DFT results

Task: estimate the r²SCAN result for Al2AsB2P3 (No. 156) ([0001], [11-20] shear strain component = +4.5%).
Answer: mean NN distance 2.123 Å, min. B–1NN distance 1.986 Å and longest B bond length in the first coordination shell 2.160 Å

Task: estimate the r²SCAN result for BeP4PbSnZn (No. 82) (at the lattice parameters of BeZnSnPbAs4).
Answer: mean NN distance 2.408 Å and average distance from the P site to its 4 nearest neighbors 2.518 Å

Task: estimate the r2SCAN+D3(BJ) result for aluminum boride (Al2B) (No. 164) (at the lattice parameters of Al2C).
Answer: mean NN distance 2.103 Å and average distance from the B site to its 6 nearest neighbors 2.103 Å

Task: estimate the r²SCAN result for lithium copper scandium selenide (LiCuSc2Se4) (No. 121) ([100], [001] shear strain component = +5.4%).
Answer: mean NN distance 2.490 Å, min. Cu–1NN distance 2.441 Å and longest Cu bond length in the first coordination shell 2.456 Å

Task: estimate the HSE06 result for lanthanum indium copper oxide (LaInCu2O4) (No. 164) (at the lattice parameters of LaYCu2O4).
Answer: mean NN distance 1.964 Å and average distance from the In site to its 6 nearest neighbors 2.311 Å

Q: What does r²SCAN give for BaTaNbO6 (Cm) (+1.5% uniaxial strain along [001], other dimensions held)?
A: The mean NN distance is 1.964 Å, the min. Ba–1NN distance is 2.656 Å and the longest Ba bond length in the first coordination shell is 2.741 Å.

Task: estimate the r²SCAN result for B2CLaRh2 (No. 139) (at the lattice parameters of LaRh2B2N).
Answer: mean NN distance 1.930 Å and average distance from the C site to its 2 nearest neighbors 1.479 Å

Q: What does r²SCAN give for calcium beryllium phosphide (CaBe2P2) (No. 164) (at the lattice parameters of SrBe2P2)?
A: The mean NN distance is 2.428 Å and the average distance from the Ca site to its 6 nearest neighbors is 2.972 Å.

Task: estimate the r²SCAN result for Ti2AlN (P63/mmc) (+2.25% shear strain between [0001] and [11-20]).
Answer: mean NN distance 2.247 Å, min. N–1NN distance 2.065 Å and longest N bond length in the first coordination shell 2.088 Å

Task: estimate the HSE06 result for rubidium manganese iodide (Rb2MnI4) (No. 139) (-2.25% (001) biaxial strain, out-of-plane dimension fixed).
Answer: mean NN distance 3.093 Å, min. Rb–1NN distance 3.630 Å and longest Rb bond length in the first coordination shell 4.053 Å

Q: What does HSE06 give for Cd4SSe2Te3Zn2 (No. 1) (+2% (100) biaxial strain, out-of-plane dimension fixed)?
A: The mean NN distance is 2.578 Å, the min. Zn–1NN distance is 2.403 Å and the longest Zn bond length in the first coordination shell is 2.735 Å.

Task: estimate the r²SCAN result for lutetium yttrium bismuth oxide (Lu2YBiO6) (No. 146) (at the lattice parameters of Lu2BiSbO6).
Answer: mean NN distance 2.228 Å and average distance from the Y site to its 3 nearest neighbors 2.288 Å

Task: estimate the r2SCAN+D3(BJ) result for GeSiC2 (P-6m2) (+1% uniaxial strain along [11-20], other dimensions held).
Answer: mean NN distance 1.822 Å, min. Si–1NN distance 1.822 Å and longest Si bond length in the first coordination shell 1.828 Å

Q: What does r²SCAN give for hafnium tantalum niobium germanide (Hf2TaNbGe2) (No. 71) ([001], [010] shear strain component = +3%)?
A: The mean NN distance is 2.751 Å, the min. Ta–1NN distance is 2.724 Å and the longest Ta bond length in the first coordination shell is 2.774 Å.

Task: estimate the rVV10 result for Ge3S4Te2 (No. 164) (at the lattice parameters of Hf3S4Te2).
Answer: mean NN distance 2.693 Å and average distance from the Ge site to its first coordination shell 2.554 Å

Task: estimate the r²SCAN result for vanadium carbide (V3C4) (No. 71) (at the lattice parameters of V3B4).
Answer: mean NN distance 1.839 Å and average distance from the C site to its first coordination shell 1.960 Å

Q: What does PBEsol give for copper gallium iodide (CuGaI4) (No. 82) (at the lattice parameters of CuAlI4)?
A: The mean NN distance is 2.573 Å and the average distance from the Ga site to its 4 nearest neighbors is 2.579 Å.

Task: estimate the PBEsol result for Co6ZnGaSn4 (P6/mmm) (on the lattice of Co6ZnGaGe4).
Answer: mean NN distance 2.390 Å and average distance from the Sn site to its 6 nearest neighbors 2.372 Å

Q: What does r²SCAN give for zincite (OZn) ([1-100], [11-20] shear strain component = +3.6%)?
A: The mean NN distance is 1.975 Å, the min. Zn–1NN distance is 1.975 Å and the longest Zn bond length in the first coordination shell is 1.980 Å.

Q: What does r²SCAN give for intermetallic Au4AgIn (No. 12) (+1.6% strain along [001], no Poisson relaxation)?
A: The mean NN distance is 2.917 Å, the min. Ag–1NN distance is 2.920 Å and the longest Ag bond length in the first coordination shell is 3.025 Å.

Task: estimate the r²SCAN result for cesium silver rhodium fluoride (CsAg2RhF6) (No. 148) (+1.6% strain along [11-20], no Poisson relaxation).
Answer: mean NN distance 2.163 Å, min. Ag–1NN distance 2.348 Å and longest Ag bond length in the first coordination shell 2.620 Å

Task: estimate the r²SCAN result for τ-AlMn (No. 123) (+1% strain along [100], no Poisson relaxation).
Answer: mean NN distance 2.656 Å, min. Mn–1NN distance 2.656 Å and longest Mn bond length in the first coordination shell 2.742 Å

Task: estimate the HSE06 result for Br2ClRb3 (No. 164) (at the lattice parameters of Cs3ClBr2).
Answer: mean NN distance 3.608 Å and average distance from the Rb site to its 6 nearest neighbors 3.624 Å

Q: What does r²SCAN give for copper indium scandium oxide (Cu2InScO4) (No. 10) (at the lattice parameters of Cu2InAlO4)?
A: The mean NN distance is 1.854 Å and the average distance from the Sc site to its 6 nearest neighbors is 2.054 Å.